According to LAK on r2SCAN geometries, an In atom (bonded to 5 O; 2.91 Å from the defect) at interstitial H (charge -1; as H on metal; nearest metals Ga at 1.6 Å, In at 2.9 Å, Zn at 2.9 Å, In at 3.1 Å and Zn at 3.1 Å) in underdense amorphous InGaZnO₄ of density 4.75 g/cm³ (remark: such values missed their lab check, which had only other elements; a learned potential made the glass; the structure isn't a minimum in HSE06; usually not the lowest form at this charge; includes a lasting rearrangement of the glass) has a quadrupole coupling C_Q of ¹¹⁵In of 278 MHz.